Simulation summary

Compound & Symmetry & System & Functional & Shear modulus [GPa] & Young's modulus [GPa] \\
\hline
fluoro-tremolite Ca2Mg5Si8O22F2 & - & - & DFT (r2SCAN) & 60 & 147 \\
Sr2TiRuO6 & P4/mmm & - & DFT (r2SCAN) & 110 & 278 \\
Pr2Pd3P4 & C222, No. 21 & - & DFT (r2SCAN) & 61 & 157 \\
Ba6ZrO8 & Fm-3m & - & DFT (r2SCAN) & 41 & 106 \\
MgMo2O4 & Fd-3m, No. 227 & - & r²SCAN+U+rVV10 & 41 & 113 \\
stannite Cu2HgGeTe4 & I-42m & - & r²SCAN+rVV10 & 22 & 59 \\
Fe3Pd4 & C2/m, No. 12 & - & DFT (r2SCAN) & 50 & 138 \\
alpha-LiSiON & - & - & DFT (r2SCAN) & 90 & 213 \\
barium triselenide (BaSe3) & P-421m, No. 113 & - & r²SCAN+rVV10 & 23 & 58 \\
Ba2ZnO3 & Pnma, No. 62 & - & DFT (r2SCAN) & 40 & 103 \\
CuCd2GaSe4 & I-42m & - & DFT (r2SCAN) & 21 & 56 \\
GdAuTe2 & P-421m, No. 113 & - & DFT (r2SCAN) & 21 & 55 \\
GaOF & P41212 & - & DFT (r2SCAN) & 31 & 85 \\
Ca(SH)2 & Pnnm & - & DFT (r2SCAN) & 10 & 27 \\
CaCo12B6 & R-3m, No. 166 & NM calculation & DFT (r2SCAN) & 123 & 313 \\
YIrSn & Pnma & - & DFT (r2SCAN) & 37 & 102 \\